First-principles data

Nd4GeTe3 (I4/mmm), (001) face | r2SCAN | surface energy 0.55 J/m²
C (Immm) | G₀W₀@r2SCAN | theoretical least direct gap by G0W0 with spin-orbit coupling 1.97 eV | theoretical excess of the least direct gap over the band gap by G0W0 with spin-orbit coupling 0.20 eV